Computed values

r²SCAN run on additional O atom in a-Ru₇₂B₂₈, mean across supercells (remark: not checked against measurements; a most stable site has a host atom moved to another place, and a lower one may have been missed; an unconverged hop may be higher; leaves out a cell with no converged saddle; a learned potential made the glass) finished: zero-point vibrational energy correction to the activation energy of diffusion = -0.01 eV